Calculated properties

Within HISS, tetragonal RuTiSi (No. 107) is found to have a calculated VBM–CBM gap of 0.00 eV.

Within GGA-PBEsol, monoclinic SnAg$_4$Au (No. 12) is found to have a DOS near E$_F$ (about ±0.2 eV) of 0.282 states/eV per atom.